Calculated properties

We ran PBEsol with the coupling to phonons on AuBa₂O₄ (I4/mmm) and found that its Sommerfeld coefficient is 2.05 mJ/(mol K²).
We ran r²SCAN+rVV10 on GaGe₂AsTe₆ (R3) and found that its volume per atom is 29.6 Å^3/atom.